First-principles data

amorphous Ta₁₂.₆Al₁₂Ti₈.₆O₆₆.₈ by DFT (r2SCAN) (remark: a learned potential made the glass) => static dielectric constant 14.3